We ran r2SCAN on europium stannate pyrochlore and found that its highest phonon frequency is 742 cm-1, its mean phonon frequency is 333 cm-1, its Debye temperature of the mean phonon frequency is 638 K, its widest phonon gap is 44 cm-1, its zero point energy is 61.9 meV/atom and its isochoric specific heat at 298 K is 0.331 J/(g K). We ran r2SCAN+rVV10 on Mg2Al2Se4S (P-3m1) and found that its highest phonon frequency is 488 cm-1, its highest longitudinal phonon frequency at gamma is 488 cm-1, its mean phonon frequency is 207 cm-1, its Debye temperature of the mean phonon frequency is 397 K, its widest phonon gap is 51 cm-1 and its zero point energy is 38.5 meV/atom. We ran r2SCAN on BiY2O2 (I4/mmm) (remark: may be too low, without LO-TO splitting) and found that its highest phonon frequency is 607 cm-1. We ran r2SCAN on In5CoDy (P4/mmm) and found that its highest phonon frequency is 205 cm-1, its mean phonon frequency is 117 cm-1, its Debye temperature of the mean phonon frequency is 225 K, its widest phonon gap is 0 cm-1, its zero point energy is 21.8 meV/atom and its isochoric specific heat at 298 K is 0.213 J/(g K). When strontium monofluorophosphate (P21/c) is calculated with r2SCAN, the highest phonon frequency is 1257 cm-1, the highest longitudinal phonon frequency at gamma is 1257 cm-1, the mean phonon frequency is 433 cm-1, the Debye temperature of the mean phonon frequency is 832 K, the widest phonon gap is 209 cm-1 and the zero point energy is 80.6 meV/atom. We ran r2SCAN+rVV10 on POF (P21) and found that its highest phonon frequency is 1000 cm-1, its highest longitudinal phonon frequency at gamma is 998 cm-1, its mean phonon frequency is 411 cm-1, its Debye temperature of the mean phonon frequency is 788 K, its widest phonon gap is 89 cm-1 and its zero point energy is 76.4 meV/atom. We ran r2SCAN on Ti3Y4GeO14 (R-3m) and found that its highest phonon frequency is 808 cm-1, its mean phonon frequency is 357 cm-1, its Debye temperature of the mean phonon frequency is 684 K, its widest phonon gap is 38 cm-1, its zero point energy is 66.3 meV/atom and its isochoric specific heat at 298 K is 0.528 J/(g K). When zinc selenite (Pbca) is calculated with r2SCAN, the highest phonon frequency is 863 cm-1, the highest longitudinal phonon frequency at gamma is 863 cm-1, the mean phonon frequency is 350 cm-1, the Debye temperature of the mean phonon frequency is 671 K, the widest phonon gap is 91 cm-1 and the zero point energy is 65.1 meV/atom. When RbVO8I2 (P-1) is calculated with r2SCAN, the highest phonon frequency is 983 cm-1, the highest longitudinal phonon frequency at gamma is 983 cm-1, the mean phonon frequency is 348 cm-1, the Debye temperature of the mean phonon frequency is 668 K, the widest phonon gap is 86 cm-1 and the zero point energy is 64.8 meV/atom. When H-type lanthanum disilicate is calculated with r2SCAN, the highest phonon frequency is 1054 cm-1, the highest longitudinal phonon frequency at gamma is 1054 cm-1, the mean phonon frequency is 430 cm-1, the Debye temperature of the mean phonon frequency is 824 K, the widest phonon gap is 131 cm-1 and the zero point energy is 79.9 meV/atom. We ran r2SCAN on cubic thulium oxide and found that its highest phonon frequency is 627 cm-1, its highest longitudinal phonon frequency at gamma is 623 cm-1, its mean phonon frequency is 316 cm-1, its Debye temperature of the mean phonon frequency is 607 K, its widest phonon gap is 60 cm-1 and its zero point energy is 58.8 meV/atom. Measurements on Tm2O3 (Ia-3) find a Debye temperature of 365.6 K (Mn2O3 type, polycrystal, 293 K, from elastic constants, 96% dense). When scandium(III) telluride (P21/m) is calculated with r2SCAN+rVV10, the highest phonon frequency is 276 cm-1, the highest longitudinal phonon frequency at gamma is 273 cm-1, the mean phonon frequency is 136 cm-1, the Debye temperature of the mean phonon frequency is 261 K, the widest phonon gap is 32 cm-1 and the zero point energy is 25.3 meV/atom. When FeSi2 (Cmce) is calculated with r2SCAN, the highest phonon frequency is 526 cm-1, the mean phonon frequency is 338 cm-1, the Debye temperature of the mean phonon frequency is 649 K, the widest phonon gap is 0 cm-1, the zero point energy is 62.9 meV/atom and the isochoric specific heat at 298 K is 0.533 J/(g K). Measurements on it find a Debye temperature of 640 K (β). We ran r2SCAN on Mg2GeO4 (Pnma) and found that its highest phonon frequency is 869 cm-1, its highest longitudinal phonon frequency at gamma is 869 cm-1, its mean phonon frequency is 408 cm-1, its Debye temperature of the mean phonon frequency is 782 K, its widest phonon gap is 82 cm-1 and its zero point energy is 75.8 meV/atom. We ran r2SCAN+rVV10 on NbTaAg6S8 (P-4m2) and found that its highest phonon frequency is 398 cm-1, its mean phonon frequency is 186 cm-1, its Debye temperature of the mean phonon frequency is 358 K, its widest phonon gap is 99 cm-1, its zero point energy is 34.7 meV/atom and its isochoric specific heat at 298 K is 0.310 J/(g K). When Pt2CdZn (P4/mmm) is calculated with r2SCAN, the highest phonon frequency is 216 cm-1, the mean phonon frequency is 125 cm-1, the Debye temperature of the mean phonon frequency is 241 K, the widest phonon gap is 0 cm-1, the zero point energy is 23.3 meV/atom and the isochoric specific heat at 298 K is 0.170 J/(g K).